1. Cu (copper) (Fm3̄m), Mg_Cu–P_Cu defect pair, 4.40 Å pair in a 108-site cell, parent sites 4.37 Å apart, 2 host atoms common to both first shells: PBEsol on rescaled r2SCAN geometries (remark: the same calculation in r2SCAN missed its lab check on indium's pairs in Cu and Ag) binding energy Eb (positive values indicate an attractive interaction) 0.002 eV